First-principles data

| crystal | space group | system | theory | remark | result | lab value |
|---|---|---|---|---|---|---|
| Ge3C | P-4m2 | +2% uniaxial deformation along [100] | r2SCAN | - | electronic density of states near the Fermi level (within about 0.2 eV) 0.093 states/eV per atom | - |
| CuPdNiGa | F-43m | at a pressure of 2.5 GPa | LAK | - | electronic density of states near the Fermi level (within about 0.2 eV) 0.516 states/eV per atom; mean magnitude of the group velocity on the Fermi surface 5.745 10⁵ m/s | - |
| Ti3AlO6 | R3 | - | PBE | - | electronic density of states near the Fermi level (within about 0.2 eV) 0.590 states/eV per atom | - |
| TaCoMo | P3m1 | - | RPBE | - | electronic density of states near the Fermi level (within about 0.2 eV) 1.025 states/eV per atom; mean magnitude of the group velocity on the Fermi surface 3.353 10⁵ m/s; spin polarization near the Fermi level -2.59 %; highest spin moment of any atom 1.618 Bohr magnetons | - |
| PbTi2HfO6 | R32 | - | PBE | - | electronic density of states near the Fermi level (within about 0.2 eV) 0.448 states/eV per atom; spin polarization near the Fermi level 52.55 %; highest spin moment of any atom 0.673 Bohr magnetons | - |
| ordered Ga0.5Al0.5 | R-3m | ε_biax = +3% in the (10-10) plane, all other strains zero | PBE | - | electronic density of states near the Fermi level (within about 0.2 eV) 0.435 states/eV per atom; mean in-plane normal stress in the tension-positive convention 3.135 GPa | - |
| 1T-TiSe2 | P-3m1 | at 1.5 GPa | LDA | - | electronic density of states near the Fermi level (within about 0.2 eV) 0.320 states/eV per atom; mean magnitude of the group velocity on the Fermi surface 4.703 10⁵ m/s | - |
| MoVC | P3m1 | same cell size and shape as TaVC | r2SCAN | - | electronic density of states near the Fermi level (within about 0.2 eV) 0.527 states/eV per atom; mean magnitude of the group velocity on the Fermi surface 4.457 10⁵ m/s | - |
| tetrataenite (NiFe) | - | initial space group Cmmm | PBEsol | - | electronic density of states near the Fermi level (within about 0.2 eV) 0.620 states/eV per atom; spin polarization near the Fermi level -34.70 %; highest spin moment of any atom 2.554 Bohr magnetons; energy relative to the P4/mmm phase 0.78 meV atom⁻¹ | Fe0.5Ni0.5 (alloy, Fm-3m): ordered moment = 2.54 μB (single crystal, for Fe, 300 K, disordered, neutron scattering) |
| fcc Ni | - | - | WC | - | electronic density of states near the Fermi level (within about 0.2 eV) 1.605 states/eV per atom; mean magnitude of the group velocity on the Fermi surface 2.924 10⁵ m/s; spin polarization near the Fermi level -78.42 %; highest spin moment of any atom 0.666 Bohr magnetons | ordered moment = 0.6 μB (fcc, for Ni, 0 K, neutron diffraction) |
| BaSn2PAs | P4mm | at a pressure of 3 GPa | PBEsol | doubtful | electronic density of states near the Fermi level (within about 0.2 eV) 0.402 states/eV per atom | - |
| WN | P63mc | +3% biaxial strain in the (0001) plane | r2SCAN | - | electronic density of states near the Fermi level (within about 0.2 eV) 0.732 states/eV per atom; mean magnitude of the group velocity on the Fermi surface 3.610 10⁵ m/s; strain energy 27.57 meV atom⁻¹; mean in-plane normal stress in the tension-positive convention 11.77 GPa | - |
| Ni2HgGe | Fm-3m | - | r2SCAN | - | electronic density of states near the Fermi level (within about 0.2 eV) 0.546 states/eV per atom; mean magnitude of the group velocity on the Fermi surface 5.498 10⁵ m/s | - |
| HfTaSi2 | R-3m | +2% uniaxial strain along [11-20], other dimensions held | PBE | - | electronic density of states near the Fermi level (within about 0.2 eV) 0.535 states/eV per atom; mean magnitude of the group velocity on the Fermi surface 4.708 10⁵ m/s | - |
| Pt4Mn3Al | Im-3m | - | optB88-vdW | not the ground state | electronic density of states near the Fermi level (within about 0.2 eV) 0.579 states/eV per atom; spin polarization near the Fermi level -34.77 %; highest spin moment of any atom 3.812 Bohr magnetons | - |
| TiN | P63/mmc | - | PBEsol | - | electronic density of states near the Fermi level (within about 0.2 eV) 0.353 states/eV per atom | - |
| Hf2VNbN4 | P-6m2 | same cell size and shape as Hf2TaNbN4 | r2SCAN | - | electronic density of states near the Fermi level (within about 0.2 eV) 0.452 states/eV per atom | - |
| body-centered cubic Mo | - | at a pressure of 1.5 GPa | r2SCAN | - | electronic density of states near the Fermi level (within about 0.2 eV) 0.562 states/eV per atom; mean magnitude of the group velocity on the Fermi surface 8.434 10⁵ m/s; melting point 2823 K | Mo (bcc, Im-3m) at ambient pressure: melting point = 2894 K |
| GaBPSb | Pmm2 | - | LDA | - | electronic density of states near the Fermi level (within about 0.2 eV) 0.302 states/eV per atom; mean magnitude of the group velocity on the Fermi surface 8.108 10⁵ m/s | - |
| ScSb | Fm-3m | same cell size and shape as ScSe | PBEsol | - | electronic density of states near the Fermi level (within about 0.2 eV) 0.180 states/eV per atom; mean magnitude of the group velocity on the Fermi surface 7.981 10⁵ m/s | - |
| IrNi2Au | Pmmm | at a pressure of 1.5 GPa | MS2 | - | electronic density of states near the Fermi level (within about 0.2 eV) 1.012 states/eV per atom; mean magnitude of the group velocity on the Fermi surface 3.074 10⁵ m/s; spin polarization near the Fermi level -7.81 %; highest spin moment of any atom 0.664 Bohr magnetons | - |
| ZrAgZnC2 | I-4m2 | ε_biax = -2.4% in the (001) plane, all other strains zero | r2SCAN | - | electronic density of states near the Fermi level (within about 0.2 eV) 0.404 states/eV per atom; strain energy 17.32 meV atom⁻¹; mean in-plane normal stress in the tension-positive convention -6.465 GPa | - |
| CaZn2Ge2 | P4/nmm | - | PBE | - | electronic density of states near the Fermi level (within about 0.2 eV) 0.212 states/eV per atom | - |
| ordered AlAs0.5Sb0.5 | Pmm2 | - | LDA+SOC | - | electronic density of states near the Fermi level (within about 0.2 eV) 0.317 states/eV per atom; mean magnitude of the group velocity on the Fermi surface 10.53 10⁵ m/s | - |